Crystal, Symmetry, Case, Method, Result, measured
CuAu2TiSe4, P2/m, -, r2SCAN+rVV10, crystal density 7.25 g/cm³; formation energy with respect to competing phases 87 meV/atom; cohesive energy 3.91 eV atom⁻¹, -
intermetallic MgHfMn2, P1, -, r2SCAN, crystal density 7.35 g/cm³; formation energy with respect to competing phases 49 meV/atom; cohesive energy 3.73 eV atom⁻¹; electronic DOS g(EF) 0.64 per eV per atom, -
LaNb3Ga2B4 (lanthanum niobium gallium boride), Pmmm, -, r2SCAN, crystal density 7.36 g/cm³; formation energy with respect to competing phases 186 meV/atom; cohesive energy 6.01 eV atom⁻¹; electronic DOS g(EF) 0.34 per eV per atom, -
intermetallic YSn2, Cmcm, -, r2SCAN, crystal density 6.85 g/cm³; formation energy with respect to competing phases -20 meV/atom; cohesive energy 4.19 eV atom⁻¹; electronic DOS g(EF) 0.39 per eV per atom, -
ZrNbWN5 (zirconium niobium tungsten nitride), C2/m, -, r2SCAN, crystal density 6.92 g/cm³; cohesive energy 6.56 eV atom⁻¹, -
Sc2VN3 (scandium vanadium nitride), Immm, -, PBEsol, crystal density 5.01 g/cm³; formation energy with respect to competing phases 99 meV/atom; electronic DOS g(EF) 0.41 per eV per atom, -
Zr2RuO6 (zirconium ruthenium oxide), P2_1/c, -, r2SCAN, crystal density 6.09 g/cm³; formation energy with respect to competing phases 143 meV/atom; cohesive energy 6.61 eV atom⁻¹, -
Sn2NbTe6 (tin niobium telluride), P2/m, -, r2SCAN+rVV10, crystal density 6.40 g/cm³; formation energy with respect to competing phases 102 meV/atom; cohesive energy 3.43 eV atom⁻¹; electronic DOS g(EF) 0.40 per eV per atom, -
CaTcO3 (calcium technetium oxide), R-3c, -, r2SCAN, crystal density 5.29 g/cm³; formation energy with respect to competing phases 25 meV/atom; cohesive energy 5.78 eV atom⁻¹, -
Li2Zn3P2H2, P4_2/nmc, -, r2SCAN, crystal density 3.17 g/cm³; formation energy with respect to competing phases 152 meV/atom; cohesive energy 2.40 eV atom⁻¹, -
BeAl2SiP4, I-4, -, r2SCAN, crystal density 2.40 g/cm³; formation energy with respect to competing phases 18 meV/atom; cohesive energy 4.23 eV atom⁻¹, -
ScSiO3, P21/c, -, r2SCAN, crystal density 3.42 g/cm³; formation energy with respect to competing phases 44 meV/atom; cohesive energy 6.72 eV atom⁻¹, -
BiSnCl5 (bismuth tin chloride), P2_1, -, r2SCAN+rVV10, crystal density 4.57 g/cm³; formation energy with respect to competing phases 18 meV/atom; cohesive energy 3.00 eV atom⁻¹, -
La(ClO2)(SO4), C2/m, spin-paired calculation, r2SCAN+rVV10, crystal density 3.55 g/cm³; cohesive energy 4.63 eV atom⁻¹, -
MgIn2Sn2Sb2 (magnesium indium tin antimonide), R-3m, -, r2SCAN, crystal density 5.50 g/cm³; formation energy with respect to competing phases 73 meV/atom; cohesive energy 2.72 eV atom⁻¹; electronic DOS g(EF) 0.15 per eV per atom, -
intermetallic Ni2Pd3Au, P4mm, -, r2SCAN, crystal density 12.56 g/cm³; formation energy with respect to competing phases 29 meV/atom; cohesive energy 4.19 eV atom⁻¹; electronic DOS g(EF) 0.59 per eV per atom, -
Be2AlPN4, Pnma, -, r2SCAN, crystal density 3.19 g/cm³; formation energy with respect to competing phases 49 meV/atom; cohesive energy 5.47 eV atom⁻¹, -
GeSeS, P-4, -, r2SCAN+rVV10, crystal density 4.05 g/cm³; formation energy with respect to competing phases 3 meV/atom; cohesive energy 3.63 eV atom⁻¹, GeSeS (α): density 4 g/cm³
Hf2SiN4, Pca2_1, -, r2SCAN, crystal density 8.65 g/cm³; formation energy with respect to competing phases 7 meV/atom; cohesive energy 6.89 eV atom⁻¹, -
Cu2SeO6, P-1, -, r2SCAN+rVV10, crystal density 4.91 g/cm³; formation energy with respect to competing phases 32 meV/atom; cohesive energy 3.77 eV atom⁻¹, -
CuSi3 (copper silicide), Cmcm, -, r2SCAN, crystal density 3.69 g/cm³; formation energy with respect to competing phases 294 meV/atom; cohesive energy 4.21 eV atom⁻¹; electronic DOS g(EF) 0.15 per eV per atom, -
Ni2Al2O5, Pmma, -, r2SCAN+U+rVV10, crystal density 5.03 g/cm³; formation energy with respect to competing phases 36 meV/atom, -
Ti3Ta3Mn6Ge5Si, Pm, -, r2SCAN, crystal density 8.65 g/cm³; formation energy with respect to competing phases 15 meV/atom; cohesive energy 5.01 eV atom⁻¹; electronic DOS g(EF) 0.37 per eV per atom, -
Fe3(HPO4)(H2PO4)(OH)6·6H2O, P1, -, r2SCAN+U+rVV10, crystal density 2.54 g/cm³; formation energy with respect to competing phases 26 meV/atom, -
CsSrI3, Pnma, -, r2SCAN, crystal density 4.15 g/cm³; cohesive energy 3.17 eV atom⁻¹, "CsSrI3 (Cmcm): density 4.25 g/cm³ (single crystal, Eu-doped)"
ZrTa2O7 (zirconium tantalum oxide), Cm, -, r2SCAN, crystal density 6.62 g/cm³; formation energy with respect to competing phases 39 meV/atom; cohesive energy 7.40 eV atom⁻¹, -
Cu3SnO5, P212121, -, r2SCAN+U, crystal density 6.51 g/cm³; formation energy with respect to competing phases 70 meV/atom, -
NdFeTe3 (neodymium iron telluride), Cmcm, -, r2SCAN+rVV10, crystal density 6.03 g/cm³; formation energy with respect to competing phases 212 meV/atom; electronic DOS g(EF) 0.25 per eV per atom, -
PdGeAs2, Pbcn, spin-paired calculation, r2SCAN+rVV10, crystal density 7.14 g/cm³; cohesive energy 3.84 eV atom⁻¹; electronic DOS g(EF) 0.089 per eV per atom, -
ThTe (thorium telluride), Fm-3m, -, r2SCAN+rVV10, crystal density 9.58 g/cm³; formation energy with respect to competing phases 99 meV/atom; cohesive energy 5.61 eV atom⁻¹; electronic DOS g(EF) 0.79 per eV per atom, "ThTe (CsCl type, Pm-3m): density 10.63 g/cm³ (X-ray density)"
PbMnO3 (lead manganese oxide), Fd-3m, -, r2SCAN+U+rVV10, crystal density 8.40 g/cm³; electronic DOS g(EF) 0.486 per eV per atom, -
RbFeO2 (rubidium iron oxide), P-62c, -, r2SCAN, crystal density 3.37 g/cm³; cohesive energy 4.53 eV atom⁻¹, -